[r2SCAN+rVV10] (101)-oriented alpha-cristobalite SiO₂ with 4.9 Q3 Si-OH surface sites per nm², band of the bend of OH bonded to Si (mixed with the Si-O stretch of OH bonded to Si; the 2nd highest in wavenumber of 3 such; one mode per cell) at the reacting site after the step O-H* + SiPh(OMe)3 → O-SiPh(OMe)2* + MeOH, cell area 1.6 nm² (remark: not checked against measurements; the product may have lower forms): infrared band strength per cell for out-of-plane polarisation = 160 km/mol